| Compound | Case | Method | Remark | q_Bader(reacting Zr) at the TS [e] | q_Bader(reacting O) at the TS [e] | q_Bader(reacting Cl) at the TS [e] | q_Bader(reacting H) at the TS [e] |
|---|---|---|---|---|---|---|---|
| fluorinated monoclinic ZrO2(-111), with 18.0 F per nm² | etch step *ZrF4 + HCl(g) → *ZrF4-Cl + H (on 1 O) (HCl splitting its H-Cl bond), at a site with one Zr that starts bonded to O at 1.97, O at 1.99, O at 2.24, F at 2.02, F at 2.07, F at 2.16 and F at 2.36 Å, 1.33 nm² cell | r²SCAN+rVV10 | the saddle may be that of another motion; the surface is metastable, as it has a lower form; charges from the smooth valence density | 2.71 | -1.38 | -0.58 | 0.72 |